Calculated properties

HfAl2Sr3O9 (P-3m1, #164) by r²SCAN -> shear modulus G 84.7 GPa, E 217 GPa, lateral contraction ratio ν 0.28, density 5.94 g cm⁻³, bulk modulus B 164 GPa, elastic anisotropy (universal index) 0.04
CaPd3Zn2 (P6/mmm) by r²SCAN -> shear modulus G 50.2 GPa, E 131 GPa, lateral contraction ratio ν 0.30, density 7.69 g cm⁻³, bulk modulus B 109 GPa, elastic anisotropy (universal index) 0.06
MnW4Nb5 (P4/mmm, #123) by r²SCAN -> shear modulus G 68.5 GPa, E 184 GPa, lateral contraction ratio ν 0.35, density 12.6 g cm⁻³, bulk modulus B 201 GPa, elastic anisotropy (universal index) 0.52
CoSb3 skutterudite by r²SCAN -> shear modulus G 65.9 GPa, E 160 GPa, lateral contraction ratio ν 0.21, density 7.59 g cm⁻³, bulk modulus B 92.1 GPa, elastic anisotropy (universal index) 0.15; vs measured: shear modulus = 61 GPa (skutterudite, 298 K, 99% dense), Young's modulus = 136 GPa (skutterudite, 298 K, 99% dense), Poisson's ratio = 0.2 (skutterudite, 298 K, 99% dense), density = 7.64 g/cm³ (skutterudite, 298 K, X-ray density), bulk modulus = 84 GPa (skutterudite)
Al3Ti4Sc2N3 (C2/c, #15) by r²SCAN -> shear modulus G 109 GPa, E 260 GPa, lateral contraction ratio ν 0.20, density 4.00 g cm⁻³, bulk modulus B 144 GPa, elastic anisotropy (universal index) 0.08
Mn2Ca2Ge2N (C2/m, #12) by r²SCAN -> shear modulus G 53.1 GPa, E 128 GPa, lateral contraction ratio ν 0.20, density 4.67 g cm⁻³, bulk modulus B 71.4 GPa, elastic anisotropy (universal index) 0.40
Fe10O11 (P-1) by r2SCAN+U -> shear modulus G 69.7 GPa, E 184 GPa, lateral contraction ratio ν 0.32, density 5.62 g cm⁻³, bulk modulus B 166 GPa, elastic anisotropy (universal index) 0.16
LaSc2Mg (P4mm) by r²SCAN -> shear modulus G 24.3 GPa, E 61.4 GPa, lateral contraction ratio ν 0.26, density 3.79 g cm⁻³, bulk modulus B 42.8 GPa, elastic anisotropy (universal index) 2.0
Ta5AlB2 (I4/mcm) by r²SCAN -> shear modulus G 155 GPa, E 380 GPa, lateral contraction ratio ν 0.22, density 13.7 g cm⁻³, bulk modulus B 229 GPa, elastic anisotropy (universal index) 0.04
Al5Cu (P4/mmm, #123) by r²SCAN -> shear modulus G 41.5 GPa, E 110 GPa, lateral contraction ratio ν 0.32, density 3.65 g cm⁻³, bulk modulus B 103 GPa, elastic anisotropy (universal index) 0.13
RhCoLa2Ge4 (Amm2, #38) by r²SCAN -> shear modulus G 47.6 GPa, E 123 GPa, lateral contraction ratio ν 0.29, density 7.58 g cm⁻³, bulk modulus B 95.8 GPa, elastic anisotropy (universal index) 0.18
Ga3Ru2La3 (C2/m, #12) by r²SCAN -> shear modulus G 30.9 GPa, E 80.7 GPa, lateral contraction ratio ν 0.31, density 7.33 g cm⁻³, bulk modulus B 68.5 GPa, elastic anisotropy (universal index) 1.5